Calculated properties

When a neutral Cl interstitial in TlCuBiCl6 [C2] (27-atom cell) is calculated with HSE06, the theoretical maximum bandgap in the neighbourhood of the Fermi energy is 1.858 eV, the total spin moment m_s of the cell is 2 Bohr magnetons and the maximum local spin moment is 0.667 Bohr magnetons.
When Na16Ba6N [Im-3m] is calculated with r2SCAN+D4, the mean density of states in a window of roughly ±0.4 eV centred on E_F is 0.742 states/eV per atom.
When a V_S^{0} center (site 3 of 4) in Pb3SnS4 [Pm] (32-atom cell) is calculated with rVV10, the average outward breathing displacement of the defect's nearest neighbours is -0.115 angstrom and the largest displacement of a host atom is 0.265 angstrom.
We ran WC on the Rh2Pd(0001) surface [P-3m1] (19.8 Å film) and found that its mean density of states in a window of roughly ±0.2 eV centred on E_F is 1.831 states/eV per atom.
When a 2D sheet of MgI2 [P3m1] (1 layer) is calculated with rVV10, the energy of cleavage is 0.25 J/m2.
When LiLaAu2Zn2 [C2/m] is calculated with r2SCAN, the unit-cell edge length a is 7.803 angstrom, the lattice parameter b is 4.503 angstrom, the c-axis length is 6.766 angstrom, the density is 9.367 g/cm^3, the mean nearest-neighbour distance is 2.758 angstrom and the average distance d_avg from Li to the 12 nearest atoms is 2.921 angstrom.
When a 2D sheet of ScSiSe3 [R-3] (1 layer) is calculated with r2SCAN+D3(BJ), the electron affinity χ is 4.86 eV.
We ran r2SCAN on ordered Cs2AuCuTe0.5SeS0.5 [P1] and found that its theoretical band gap is 1.72 eV.
We ran HSE06 on the (10-11) surface of In3Se2 [R-3m] (3.5 Å film) (remark: doubtful: it includes the strain energy of another functional's geometry) and found that its E_surf is 0.43 J/m2.
When a Pb_Bi center in YAuBi2 [P4/mmm] (1 in 16) is calculated with r2SCAN+rVV10+SOC (remark: doubtful: the cells may differ in a second way, such as a distortion that only some of them made, so their differences needn't come from the stated change), the substitution energy E_sub is -0.14 eV.
When ZnSiAsP [I2_12_12_1] is calculated with PBEsol, the Θ_D (elastic) is 420.4 K.
When Mg2Cd4S4TeSe [Cm] is calculated with MACE-MPA-0 (machine-learned potential), the ΔH_f is -0.81 eV atom⁻¹.